| formula | space group | case | method | remark | result |
|---|---|---|---|---|---|
| LaYTi2O5S2 | I4mm | gap: HSE06, wavelength: 589, thickness: 500 | r²SCAN with independent particles and HSE06's gap, at long wavelengths | - | long-wave refractive index by independent particles 2.39; long-wave birefringence by independent particles 0.024 |
| Sr$_{2}$Ca$_{2}$As$_{2}$O | I4/mmm, tetragonal | - | r2SCAN meta-GGA | - | volume 24.6 Å³ per atom |
| LiY$_{3}$S$_{4}$ (100) | Pm-3m, cubic | - | r2SCAN meta-GGA | - | surface energy 0.65 J/m² |
| Cu$_{2}$ZnSnSeS$_{3}$ (100) | P1, triclinic | - | r2SCAN meta-GGA | - | surface energy 0.48 J/m² |
| La$_{4}$MgPd | F-43m, cubic | - | DFT (PBEsol) | - | bulk modulus 43 GPa |
| PbSn$_{2}$PoTe$_{2}$ (100) | Pnma, orthorhombic | - | r²SCAN+rVV10 | - | ionization energy 4.32 eV |
| B19 WIr (011) | Pmma, orthorhombic | - | r2SCAN meta-GGA | - | work function 4.74 eV |
| NaIn2S3 | P-3m1 | - | r2SCAN meta-GGA | - | width of the clear window above the lowest plasmon 1.14 eV; width of the hyperbolic range of photon energy 1.09 eV; chroma C* 4; lightness L* 49; redness a* -1; yellowness b* -3 |
| KPt$_{2}$O$_{3}$ | R-3m, rhombohedral | - | optB86b-vdW | - | magnetic moment 0.00 μB per atom |
| NaCaHgAlS$_{4}$ | Pc, monoclinic | - | DFT (PBEsol) | - | bulk modulus 38 GPa |
| NaIrSe$_{2}$ | P6$_{3}$/mmc, hexagonal | - | r²SCAN+rVV10 | - | volume 20.6 Å³ per atom |
| CsVSe2 | P-1 | - | r2SCAN meta-GGA | - | density 4.09 g/cm³; energy above competing phases 33 meV/atom; cohesive energy 3.81 eV/atom |
| SrCaTa$_{3}$NbSi$_{8}$O$_{28}$ | P1, triclinic | - | r2SCAN meta-GGA | - | shear modulus 52 GPa; Young's modulus 129 GPa |
| BeSiAs$_{2}$ | Pmc2$_{1}$, orthorhombic | - | r2SCAN meta-GGA | - | formation energy -0.28 eV per atom |
| KNi2CoO6 | Cmcm | temperature: 300 | Boltzmann equation in r²SCAN+U | - | mean lattice thermal conductivity at 300 K by the Boltzmann equation in r2SCAN+U 36.54 W/(m K); lattice thermal conductivity in r2SCAN+U at 300 K in the worst direction 2.01 W/(m K); ratio of the lattice thermal conductivity in r2SCAN+U at 300 K in the best direction to that in the worst 28.5; mean width of the phonons, as a share of their frequency, in r2SCAN+U at 300 K 0.6 %; share of the lattice thermal conductivity that is tunnelling between modes at 300 K by the Boltzmann equation in r2SCAN+U 1.40 % |
| IrBO$_{3}$ | R-3c, rhombohedral | temperature: 300 | Boltzmann equation in r²SCAN | - | mean lattice thermal conductivity in r2SCAN at 300 K 73.5 W/(m K); lattice thermal conductivity in its worst direction at 300 K by the Boltzmann equation in r2SCAN 68.92 W/(m K); ratio of the best direction's lattice thermal conductivity to the worst's at 300 K by the Boltzmann equation in r2SCAN 1.10; mean width of the phonons, as a share of their frequency, at 300 K by the Boltzmann equation in r2SCAN 0.54 %; share of the lattice thermal conductivity that is tunnelling between modes at 300 K by the Boltzmann equation in r2SCAN 0.48 % |
| MgAl$_{2}$Se$_{4}$ | R-3m, rhombohedral | bands: hse06, direction: fastest, kelvin: 300, field: 100, length: 50 | ensemble Monte Carlo (on r²SCAN's valleys corrected by HSE06) | - | maximum drift velocity of electrons 1.67 10⁷ cm/s; field at which electrons reach 90% of their maximum velocity 45 kV/cm; fall of the electrons' velocity between the field of its maximum and twice that field 16 %; drift velocity of electrons at 100 kV/cm 1.48 10⁷ cm/s; mean energy of electrons at 100 kV/cm 0.317 eV; mean velocity of electrons over their first 50 nm at 100 kV/cm 2.17 10⁷ cm/s |
| GaZr$_{2}$NbO$_{8}$ (112) | I-42m, tetragonal | - | r2SCAN meta-GGA | - | surface energy 1.14 J/m² |
| RbSrBi | Pnma | - | r2SCAN meta-GGA | - | magnetic moment 0.00 μB per atom |
| GdTaO$_{3}$ | Amm2, orthorhombic | - | r2SCAN meta-GGA | - | largest atomic moment 6.84 μB; magnetisation 0.00 T; lead of parallel spins over the best other order -4 meV per magnetic atom |
| K2BiNbO6 | Fm-3m | - | G₀W₀@r²SCAN, with spin-orbit coupling where it matters, averaged at 300 K, over all directions | - | mean electron mass by G0W0 0.27 mₑ |
| Nb$_{4}$N$_{5}$ | I4/m, tetragonal | - | r2SCAN meta-GGA | - | formation energy -1.23 eV per atom |
| AgGa2Si2As5 | P21 | - | r2SCAN meta-GGA | - | lattice thermal conductivity in its best direction at 300 K by the Boltzmann equation in r2SCAN 9.80 W/(m K); share of the lattice thermal conductivity in r2SCAN at 300 K that is left in grains of 50 nm 24 % |
| Sn$_{5}$PoTe$_{4}$ (11-20) | R3m, rhombohedral | - | r²SCAN+rVV10 | - | surface energy 0.43 J/m² |
| Ta$_{2}$NbRh | Fm-3m, cubic | - | revTPSS | - | theoretical band gap 0.00 eV |
| HfGe$_{3}$O$_{8}$ | C2/m, monoclinic | - | HSE06 hybrid DFT | - | volume 10.1 Å³ per atom |
| sulvanite-type copper tantalum telluride (311) | - | - | r2SCAN meta-GGA | may be polar | surface energy 0.55 J/m² |
| CuBe3CoO5 | R3m | - | r²SCAN+U | - | density 4.76 g/cm³; energy above competing phases 17 meV/atom |
| Ga$_{4}$GeSe$_{4}$ (100) | Pa-3, cubic | - | r2SCAN meta-GGA | - | surface energy 0.47 J/m² |
| BaSb2F12 | P-1 | - | r²SCAN+rVV10 | - | formation energy -2.94 eV per atom |
| Nd$_{2}$BiTe$_{4}$ | Imma, orthorhombic | - | r²SCAN+rVV10 | - | contrast of the reflectance between polarisations at 633 nm 24 points; mean ε2 of the transitions between bands from 800 to 2500 nm 1.6; mean absorption of a small sphere in water from 700 to 1350 nm 17.3 μm² per μm³; mean absorption of a small sphere in water from 400 to 700 nm 17.3 μm² per μm³ |
| SnGeTe$_{2}$ | R3m, rhombohedral | temperature: 300, bands: hse06, carriers: holes, doping: 19 | phonons at Γ and the response to a field (r²SCAN+rVV10) | - | static permittivity, as AMSET was given it 157.8; polar phonon's effective energy 17 meV |